DFT results

| compound | symmetry | method | remark | net magnetic moment μ [Bohr magnetons per atom] |
|---|---|---|---|---|
| AgNiVO4 | P4122 | r2SCAN+rVV10 | the magnetic order is undecided | 0.29 |
| Zr2BS | P63/mmc | r2SCAN | - | 0.00 |
| Ga3Al5O12 | R3c | r2SCAN | - | 0.00 |
| BiAl3Te6 | P-31c | r2SCAN | - | 0.00 |
| Nb15MoCo16Sn16 | I-43m | r2SCAN | - | 0.00 |
| Al4V7O16 | R-3m | r2SCAN | the magnetic order is undecided | 0.04 |
| L12 Hf3Al | - | r2SCAN | - | 0.00 |
| K2Si7As6 | C2/m | r2SCAN+rVV10 | - | 0.00 |
| tetragonal Cs2CdSiO4 | I-4 | HSE06 | - | 0.00 |
| tetragonal Sc2Ni2In | I4_1/amd | r2SCAN | - | 0.00 |
| monoclinic ordered Ba0.5Sr0.5SnSe1.5S0.5 | P2_1 | r2SCAN | - | 0.00 |
| orthorhombic LiMn4(PO4)3 | Pnma | r2SCAN+U | - | 0.00 |
| tetragonal Ba2Ir9Al9 | P4/nmm | r2SCAN+rVV10 | the magnetic order is undecided | 0.00 |
| rhombohedral Fr3SbTe3 | R3m | r2SCAN+D4 | - | 0.00 |
| monoclinic LiRh4In5 | C2/m | r2SCAN+rVV10 | - | 0.00 |
| orthorhombic La2IrSi3 | Fddd | r2SCAN+rVV10 | - | 0.00 |
| monoclinic ZnV2TeO8 | P2_1/c | r2SCAN+U | - | 0.00 |
| monoclinic HgIF | P2_1/m | HSE06+D3 | - | 0.00 |
| monoclinic ordered Sc0.125Ga0.875N | Cm | r2SCAN | - | 0.00 |
| Ga3SbO6F2 | Cmmm | optB86b-vdW | - | 0.00 |
| tetragonal NbCo5 | P4/mmm | r2SCAN | - | 0.95 |
| orthorhombic CuInTiS4 | Imma | r2SCAN | - | 0.00 |
| monoclinic Li2CaLuMgAlN4 | P2_1/m | r2SCAN | - | 0.00 |
| hexagonal Ti4C3As | P6_3/mmc | r2SCAN | - | 0.00 |
| hexagonal RbCuTe | P6_3/mmc | r2SCAN+rVV10 | - | 0.00 |
| cubic Zr26Ni27Sn27 | F-43m | r2SCAN | the magnetic order is undecided | 0.00 |
| Ga2Nb3O8 | Cm | r2SCAN | - | 0.08 |
| rhombohedral Zr5Cd4PbB8 | R3m | r2SCAN | - | 0.00 |
| tetragonal Cs2PdSi5S12 | I4/mcm | r2SCAN | - | 0.00 |
| orthorhombic antimony(V) oxide (Sb2O5) | C222_1 | HSE06 | - | 0.00 |
| orthorhombic GaAl2Si2As3 | Pmn2_1 | r2SCAN | - | 0.00 |
| AlHfF7 | Pnma | r2SCAN | - | 0.00 |